Simulation summary

| Formula | Space group | Case | lab value | Functional | Remark | Result |
|---|---|---|---|---|---|---|
| Nb2AsP | Imm2 | (010) surface, 6.8 Å film | - | DFT (PBE) | - | average DOS within approximately ±0.2 eV of the Fermi level 0.571 states/eV per atom |
| α-cristobalite silica(100) | P4₁2₁2 | 7.6 Å film | SiO2 (amorphous): ionisation energy 9.4 eV | PBE+D3 | - | VBM depth below vacuum 8.01 eV |
| Cd₂TiSnO₆ | R3 | - | - | DFT-LDA | - | volume 12.1 Å3/atom |
| Mn₃Co₃AsSb₂ | P6̄2m | - | - | DFT-LDA | - | average DOS within approximately ±0.4 eV of the Fermi level 0.881 states/eV per atom; spin polarisation of the electronic states near the Fermi level -52.38 %; largest atomic spin magnetic moment 2.876 Bohr magnetons |
| 4H-ZnS | P63mc | - | band gap 3.85 eV (4H) | HSE06@PBE | - | theoretical bandgap energy 3.20 eV |
| ordered W₀.₁₂₅Mo₀.₈₇₅N | P2/m | O(N) (site 4 of 4), 6.25% O | - | DFT (PBE) | - | lattice parameter a 4.956 Å; b-axis length 2.861 Å; c lattice constant 11.47 Å; avg. dopant–NN distance (6 neighbors) 2.244 Å; volume change per atom 0.420 % |
| CuAl₃(010) | C2/m | 6.9 Å film | - | PET-MAD-S 1.6 (machine-learned potential) | - | γ_surf 1.22 J/m² |
| Ca₄Sb₂Se(112̄0) | P6̄m2 | 7.4 Å film | - | DFT (PBE) | - | EA 2.48 eV |
| In₇P₂As₅ | R3m | As(P)[0] (site 2 of 2), 42-atom cell, from the pure elements | - | DFT (PBEsol) | - | formation energy E_f -0.01 eV |
| Mo2SSe3 | P3m1 | P substituting for S, 1 in 4 | - | r2SCAN+D3(BJ) | - | lattice parameter a 3.283 Å; c lattice constant 12.63 Å; avg. dopant–NN distance (3 neighbors) 2.407 Å; volume change per atom -0.757 % |
| PtCu5 | P-3m1 | (10-10) surface, 9.1 Å film | - | DFT (PBEsol) | - | average DOS within approximately ±0.2 eV of the Fermi level 0.387 states/eV per atom |
| TiZrCN(110) | P4/mmm | 4.5 Å film | - | DFT (PBEsol) | - | vacuum work function 2.87 eV |
| fcc cobalt(001) | - | 14.1 Å film | Co (fcc, Fm-3m): work function 5 eV | DFT (PBE) | - | vacuum work function 4.60 eV |
| orthorhombic MgGeN2 | Pna21 | (100) surface, 13.7 Å film | - | DFT (PBEsol) | - | mean nearest-neighbour (NN) spacing 1.877 Å; slab thickness between the outermost nuclei 12.11 Å; minimum interatomic distance 1.757 Å |
| Li₃In(110) | Fm3̄m | 9.4 Å film | - | RPBE | doubtful | average DOS within approximately ±0.2 eV of the Fermi level 0.443 states/eV per atom |
| BiSb₅Se₃Te₆ | Cm | - | - | PET-OMAD-S+D3(BJ) (machine-learned potential) | - | VRH shear modulus G 20.55 GPa; Young's modulus (Voigt–Reuss–Hill average) 53.79 GPa |